Within HSE06 hybrid DFT, Ca on Hf's site next to interstitial H in monoclinic HfO2 (P21/c) (charge 0, spin 1/2, about C1 symmetry, nucleus: Hf with 7 O at 2.07 to 2.16 Å, 2.07 Å from the atom with the most spin) (remark: this charge is never the stable one; the isotropic part lacks core polarization) is found to have an A_iso(¹⁷⁷Hf) of -22.8 MHz and a dipolar ¹⁷⁷Hf hyperfine coupling constant T (A∥ = a_iso + 2T) of 0.84 MHz.